WDyB4 (010) surface (Pbam, orthorhombic), 11.6-Å-thick slab; PBEsol; average nearest-neighbor distance: 1.970 Å; extent of the slab's atomic coordinates along the surface normal: 10.04 Å; closest atom–atom distance: 1.694 Å